DFT results

compound, symmetry, functional, shear elastic modulus [GPa], Young's modulus E [GPa]
Co₂NiCaO₆, #62, r2SCAN+rVV10, 105, 264
Hf₂KSbSe₆, #162, r2SCAN, 14, 34